The (10$\bar{1}$0) facet of SrAu$_2$AgZn$_2$ intermetallic (#164) (film 11.6 angstroms in thickness) was studied in MS-B86bl (remark: doubtful), where its density of states within about 0.2 eV of the Fermi level equals 0.386 states/eV per atom.

Within HSEsol, a slab cut parallel to the (010) plane of CaNiAl intermetallic (thickness ≈ 8 Å, indices referred to the ordered cell) is found to have a density of states within about 0.2 eV of the Fermi level of 0.317 states/eV per atom.

Within hybrid DFT (HSE06), the (11$\bar{2}$0) facet of LaScNi$_2$Ga$_2$ intermetallic (#164) (film 8.5 angstroms in thickness) is found to have a density of states within about 0.2 eV of the Fermi level of 0.694 states/eV per atom.

Within DFT (LDA), the indium aluminum arsenide In$_2$AlAs$_3$ (#164) is found to have a density of states within about 0.2 eV of the Fermi level of 0.507 states/eV per atom.

Within vdW-DF2, Mo$_2$AsS$_2$ (#11) is found to have a density of states within about 0.2 eV of the Fermi level of 0.357 states/eV per atom.

Within hybrid DFT (HSE06), the (110) surface of PdAgZn2 (P4/mmm) (8.0 Å film) (remark: doubtful) is found to have a density of states within about 0.2 eV of the Fermi level of 0.262 states/eV per atom.

A slab cut parallel to the (110) plane of ZrAuZn$_2$ intermetallic (~9 Å thick) was studied in DFT-PBEsol (remark: doubtful), where its density of states within about 0.2 eV of the Fermi level equals 0.477 states/eV per atom.

The (001) facet of tantalum titanium carbide Ta$_4$TiC$_5$ (#71) (film 7.8 angstroms in thickness) was studied in DFT-PBEsol, where its density of states within about 0.2 eV of the Fermi level equals 0.353 states/eV per atom.

Within hybrid DFT (HSE06), Ta5Mo4Co (P4/mmm) is found to have a density of states within about 0.2 eV of the Fermi level of 0.522 states/eV per atom.

The (100) facet of NbW$_4$Mo intermetallic (#12) (film 15.5 angstroms in thickness) was studied in SG4, where its density of states within about 0.2 eV of the Fermi level equals 0.585 states/eV per atom.

Within r²SCAN+D3(BJ), the (100) facet of ScRhPtSn intermetallic (#119) (film 8.4 angstroms in thickness) is found to have a density of states within about 0.2 eV of the Fermi level of 0.606 states/eV per atom.

Within DFT (LDA), the (11$\bar{2}$0) facet of vanadium molybdenum chromium nitride VMo$_2$CrN$_4$ (#156) (film 4.2 angstroms in thickness) is found to have a density of states within about 0.2 eV of the Fermi level of 0.661 states/eV per atom.